First-principles data

According to PBEsol, L11 PtCu (R-3m) (+2% biaxial strain in the (0001) plane) has a calculated VBM–CBM gap of 0.0 eV.